Simulation summary

A neutral vacant zirconium site in ordered Hf0.5Zr0.5Fe2 (P-6m2, No. 187) (supercell of 36 atoms) was studied in GGA-PBEsol, where its average outward displacement of the defect's nearest neighbors equals -0.046 Å and its max. displacement of host atoms equals 0.358 Å. Neutral antisite indium on the aluminum sublattice (site 4 of 5) in InAl5As6 (P3m1, No. 156) (supercell of 48 atoms) was studied in GGA-PBEsol, where its average outward displacement of the defect's nearest neighbors equals 0.123 Å and its max. displacement of host atoms equals 0.147 Å. Within r²SCAN, a neutral vacant sulfur site in ordered CdS0.25Se0.75 (P3m1, No. 156) (supercell of 32 atoms) is found to have an average outward displacement of the defect's nearest neighbors of -0.195 Å and a max. displacement of host atoms of 0.779 Å. A neutral Nb vacancy in Y2TaNbO8 (C2) (48-atom cell) was studied in GGA-PBEsol, where its average outward displacement of the defect's nearest neighbors equals 0.190 Å and its max. displacement of host atoms equals 0.381 Å. Within PBE+D3(BJ), a neutral Nb vacancy (next to 6 Se) in Nb2W2S3Se5 (P3m1) (36-atom cell) is found to have an average outward displacement of the defect's nearest neighbors of -0.093 Å and a max. displacement of host atoms of 0.115 Å. Within GGA-PBEsol, a neutral vacant barium site in BTO (BaTiO3) (Pm, No. 6) (supercell of 30 atoms) is found to have an average outward displacement of the defect's nearest neighbors of 0.040 Å and a max. displacement of host atoms of 0.097 Å. A neutral Si vacancy (site 1 of 3) in NbSi3C4 (P3m1) (32-atom cell) was studied in r²SCAN, where its average outward displacement of the defect's nearest neighbors equals 0.247 Å and its max. displacement of host atoms equals 0.301 Å. Within GGA-PBEsol, a neutral vacant selenium site in ordered PbS0.5Se0.25Te0.25 (P-1, No. 2) (supercell of 32 atoms) is found to have an average outward displacement of the defect's nearest neighbors of -0.055 Å and a max. displacement of host atoms of 0.133 Å. Within GGA-PBEsol, a neutral Ta-on-Nb antisite in TaNbCN (P3m1) (36-atom cell) is found to have an average outward displacement of the defect's nearest neighbors of -0.007 Å and a max. displacement of host atoms of 0.071 Å. A neutral Se vacancy (site 1 of 5) in Pt3SSe5 (P3m1) (36-atom cell) was studied in PBE+D3(BJ), where its average outward displacement of the defect's nearest neighbors equals 0.016 Å and its max. displacement of host atoms equals 0.079 Å. Within GGA-PBE, neutral antisite silicon on the germanium sublattice (site 2 of 4) in SnSi4CGe4 (Cm, No. 8) (supercell of 30 atoms) is found to have an average outward displacement of the defect's nearest neighbors of -0.041 Å and a max. displacement of host atoms of 0.047 Å. Within PBE+D3(BJ), neutral antisite tungsten on the niobium sublattice in WNbSe2Te2 (P3m1, No. 156) (supercell of 24 atoms) is found to have an average outward displacement of the defect's nearest neighbors of -0.045 Å and a max. displacement of host atoms of 0.102 Å.